DFT results

## LuAlF₆ (lutetium aluminum fluoride) in R-3
DFT (r2SCAN) results
magnetization M: 0.00 μB per atom

## W6MoSi14N28 in R3
r2SCAN+rVV10 results
cell volume per atom: 10.3 Å3/atom